First-principles data

Crystal, Case, Method, Remark, Result
amorphous InGaZnO4 of low density (5.53 g/cm³), "In atom (bonded to 5 O; 2.61 Å from the defect) at interstitial H (charge +1; as a hydroxyl; nearest metals Zn at 2.5 Å, In at 2.6 Å, Zn at 2.6 Å, Ga at 2.7 Å and Zn at 2.9 Å)", LAK on r2SCAN geometries, "such values missed their lab check, which had only other elements; a learned potential made the glass; the structure isn't a minimum in HSE06; includes a lasting rearrangement of the glass", ¹¹⁵In quadrupole coupling C_Q (eQV_zz/h) 170 MHz
amorphous In-Ga-O with In:Ga = 1:1, "In atom (neighbours O at 2.07, 2.12, 2.16, 2.22, 2.42 and 2.48 Å; nearest metal Ga at 3.01 Å; 2.65 Å from the defect) at an O vacancy (charge +2; the missing O was bonded to 2 In and 1 Ga; nearest metals Ga at 2.5 Å, In at 2.5 Å, In at 2.6 Å, Ga at 2.7 Å and In at 3.4 Å)", r2SCAN meta-GGA, "such values missed their lab check, which had only other elements; a learned potential made the glass", ¹¹⁵In quadrupole coupling C_Q (eQV_zz/h) 329 MHz; quadrupolar asymmetry parameter ηQ 0.64
"amorphous mixed oxide of indium, gallium and zinc in the atomic proportions 10:1:1", "In atom (bonded to 6 O; to 7 O without the defect; 2.60 Å from the defect) at an O vacancy (charge 0; the missing O was bonded to 4 In; nearest metals In at 1.7 Å, In at 2.3 Å, In at 2.6 Å, In at 2.7 Å and Ga at 3.4 Å)", LAK on r2SCAN geometries, "such values missed their lab check, which had only other elements; a learned potential made the glass; it may ionize in a larger cell", ¹¹⁵In quadrupole coupling C_Q (eQV_zz/h) -148 MHz
"amorphous mixed oxide of indium, gallium and zinc in the atomic proportions 4:2:3", "In atom (bonded to 6 O at 2.11 to 2.41 Å), quenched structure 6, no defects", r2SCAN meta-GGA, "such values missed their lab check, which had only other elements; a learned potential made the glass", ¹¹⁵In quadrupole coupling C_Q (eQV_zz/h) 216 MHz; quadrupolar asymmetry parameter ηQ 0.48
amorphous In-Ga oxide (In:Ga = 3:1), "In atom (bonded to 5 O at 2.05 to 2.24 Å) (the higher in coupling of 2 such), defect-free, quenched sample 3", HSE06 on r2SCAN geometries, "such values missed their lab check, which had only other elements; a learned potential made the glass", ¹¹⁵In quadrupole coupling C_Q (eQV_zz/h) 326 MHz
"amorphous mixed oxide of indium, gallium and zinc in the atomic proportions 5:1:6", "In atom (with a share of the trapped electrons; neighbours O at 2.10, 2.21, 2.26 and 2.60 Å; nearest metal In at 2.86 Å; 4.55 Å from the defect) at interstitial H (charge -1; as a hydroxyl; nearest metals Zn at 2.4 Å, Zn at 2.5 Å, In at 2.6 Å, In at 2.6 Å and In at 3.1 Å)", LAK on r2SCAN geometries, "such values missed their lab check, which had only other elements; a learned potential made the glass; it may ionize in a larger cell; metals trap two of the electrons, and in HSE06 such forms are almost never as stable as charge +1; includes a lasting rearrangement of the glass", ¹¹⁵In quadrupole coupling C_Q (eQV_zz/h) -337 MHz; quadrupolar asymmetry parameter ηQ 0.15
In2O3 in the amorphous phase, "In atom (bonded to 6 O at 2.10 to 2.40 Å), quenched structure 3, no defects", LAK on r2SCAN geometries, "such values missed their lab check, which had only other elements; a learned potential made the glass", ¹¹⁵In quadrupole coupling C_Q (eQV_zz/h) -213 MHz
amorphous In-Ga-Zn oxide (In:Ga:Zn = 5:1:3), "In atom (with a share of the trapped electrons; neighbours O at 2.03, 2.23, 2.25, 2.25 and 2.30 Å; nearest metal Zn at 2.79 Å; 2.03 Å from the defect) at an O vacancy (charge 0; the missing O was bonded to 3 In and 1 Zn; nearest metals Zn at 1.6 Å, In at 2.0 Å, In at 2.2 Å, In at 2.4 Å and In at 3.6 Å)", r2SCAN meta-GGA, "such values missed their lab check, which had only other elements; a learned potential made the glass; it may ionize in a larger cell", ¹¹⁵In quadrupole coupling C_Q (eQV_zz/h) -163 MHz; quadrupolar asymmetry parameter ηQ 0.62
"amorphous mixed oxide of indium, gallium and zinc in the atomic proportions 1:1:2", "In atom (bonded to 4 O and 1 H; to 4 O without the defect; 2.15 Å from the defect) at interstitial H (charge -1; as H on metal; nearest metals Zn at 1.7 Å, Zn at 1.9 Å, In at 2.2 Å, Zn at 2.7 Å and Ga at 3.5 Å)", r2SCAN meta-GGA, "such values missed their lab check, which had only other elements; a learned potential made the glass; usually not the lowest form at this charge", ¹¹⁵In quadrupole coupling C_Q (eQV_zz/h) -174 MHz; quadrupolar asymmetry parameter ηQ 0.89
"amorphous mixed oxide of indium, gallium and zinc in the atomic proportions 2:1:1", "In atom (with a share of the trapped electrons; neighbours O at 2.09, 2.12, 2.19 and 2.53 Å; nearest metal In at 2.93 Å; 4.32 Å from the defect) at interstitial H (charge -1; as a hydroxyl; nearest metals Ga at 2.5 Å, Ga at 2.6 Å, In at 2.7 Å, In at 2.7 Å and In at 2.8 Å)", HSE06 on r2SCAN geometries, "such values missed their lab check, which had only other elements; a learned potential made the glass; metals trap two of the electrons, and in HSE06 such forms are almost never as stable as charge +1; includes a lasting rearrangement of the glass", ¹¹⁵In quadrupole coupling C_Q (eQV_zz/h) -254 MHz; quadrupolar asymmetry parameter ηQ 0.56
"amorphous mixed oxide of indium, gallium and zinc in the atomic proportions 3:1:2", "In atom (bonded to 5 O and 1 H; to 6 O without the defect; 1.88 Å from the defect) at interstitial H (charge -1; as H on metal; nearest metals Zn at 1.8 Å, In at 1.9 Å, Zn at 2.5 Å, In at 2.7 Å and Ga at 3.3 Å)", r2SCAN meta-GGA, "such values missed their lab check, which had only other elements; a learned potential made the glass; usually not the lowest form at this charge; includes a lasting rearrangement of the glass", ¹¹⁵In quadrupole coupling C_Q (eQV_zz/h) 152 MHz; quadrupolar asymmetry parameter ηQ 0.70
"amorphous mixed oxide of indium, gallium and zinc in the atomic proportions 3:1:1", "In atom (bonded to 6 O; 2.58 Å from the defect) at interstitial H (charge -1; as a hydroxyl; nearest metals In at 2.6 Å, In at 2.6 Å, In at 3.2 Å, Ga at 3.3 Å and Zn at 3.7 Å)", r2SCAN meta-GGA, "such values missed their lab check, which had only other elements; a learned potential made the glass; metals trap two of the electrons, and in HSE06 such forms are almost never as stable as charge +1", ¹¹⁵In quadrupole coupling C_Q (eQV_zz/h) 304 MHz; quadrupolar asymmetry parameter ηQ 0.58
amorphous In-Zn oxide (In:Zn = 5:1), "In atom (neighbours O at 2.08, 2.13, 2.15, 2.18 and 2.21 Å; H at 1.89 Å; nearest metal Zn at 3.13 Å; 1.89 Å from the defect) at an O vacancy holding one H (charge +1; as H on metal; the missing O was bonded to 4 In; nearest metals In at 2.2 Å, In at 2.3 Å, In at 2.5 Å, In at 2.7 Å and Zn at 2.9 Å)", HSE06 on r2SCAN geometries, "such values missed their lab check, which had only other elements; a learned potential made the glass", ¹¹⁵In quadrupole coupling C_Q (eQV_zz/h) 151 MHz; quadrupolar asymmetry parameter ηQ 0.59